Simulation summary

| Formula | Symmetry | System | Method | Remark | Defect formation energy [eV] |
|---|---|---|---|---|---|
| CaRh4P3 | P4/mmm | neutral V_P (8-fold site), 32-atom cell, from the pure elements | SCAN | doubtful: it includes the strain energy of another functional's geometry | 3.25 |
| AgAlSnSe4 | Imma | neutral V_Sn, 28-atom cell, from the pure elements | TPSS | doubtful: it includes the strain energy of another functional's geometry | 3.56 |